Calculated properties

Crystal	Space group	Case	Functional	Theoretical band gap [eV]	measured
Rb2PoI6	I4/m, #87	-	HSE06	2.69	-
Al8NP7	P-4m2, #115	at 1.5 gigapascals	HSE06	1.60	-
zinc(II) selenide (ZnSe)	R3m, #160	cell parameters taken from ZnS	PBEsol	1.93	unstrained ZnSe (cubic (Td)): band gap = 2.82 eV (single crystal, direct)
ZnSiN2	P3m1	at 12 GPa	HSE06	2.40	-